Compound, Space group, Case, Functional, Result
WPd2NiGe2, P-4m2, -, DFT-r2SCAN, mass density 11.16 g cm⁻³; average nearest-neighbor distance ⟨dNN⟩ 2.487 Å; a 3.637 Å; lattice parameter c 6.760 Å; average nearest-neighbor distance at the 12-coordinate W site 2.742 Å
Pt₅Ni, P4/mmm, alternating spin-up and spin-down (110) planes, DFT-PBEsol, mass density 20.09 g cm⁻³; average nearest-neighbor distance ⟨dNN⟩ 2.661 Å
MnRhCoSi, F-43m, -3% biaxial strain in the (001) plane, DFT-PBEsol, mass density 8.628 g cm⁻³; average nearest-neighbor distance ⟨dNN⟩ 2.486 Å; shortest Si nearest-neighbour distance 2.486 Å; distance from Si to its farthest first-shell neighbor 2.486 Å; strain perpendicular to the (001) plane 4.807 %
Ag₂CuAsSe₄, Ama2, -, DFT-PBEsol, mass density 5.988 g cm⁻³; average nearest-neighbor distance ⟨dNN⟩ 2.416 Å; a 9.116 Å; unit cell dimension b 8.188 Å; lattice parameter c 9.957 Å
Ag₃InSn₂, P6/mmm, -, DFT-PBEsol, mass density 8.129 g cm⁻³; average nearest-neighbor distance ⟨dNN⟩ 2.890 Å; a 5.736 Å; lattice parameter c 4.845 Å; average nearest-neighbor distance at the 10-coordinate Ag site 2.895 Å
Si2S3, P-31m, -, r2SCAN+rVV10, mass density 2.633 g cm⁻³; average nearest-neighbor distance ⟨dNN⟩ 2.203 Å; a 5.928 Å; lattice parameter c 6.314 Å; average nearest-neighbor distance at the 3-coordinate S site 2.372 Å
Ga₄Al₃As₇, C2, "48% unlike-species pairs, C2 ordering", DFT-PBEsol, mass density 4.559 g cm⁻³; average nearest-neighbor distance ⟨dNN⟩ 2.461 Å; a 12.72 Å; unit cell dimension b 5.689 Å; lattice parameter c 8.991 Å; conventional unit-cell parameter β 98.12 °
Ni₂Pd₂Au₃In₂, P1, P1 site ordering, DFT-r2SCAN, mass density 13.38 g cm⁻³; average nearest-neighbor distance ⟨dNN⟩ 2.697 Å; a 4.653 Å; unit cell dimension b 7.488 Å; lattice parameter c 8.932 Å